First-principles data

BiSiS3 (P21/c) / r²SCAN+rVV10 / density: 4.82 g cm⁻³ / signed distance to the hull of all other phases (positive above): 39 meV per atom
SrGeN2 (C2/c) / r²SCAN / density: 4.82 g cm⁻³ / cohesive energy per atom: 4.46 eV/atom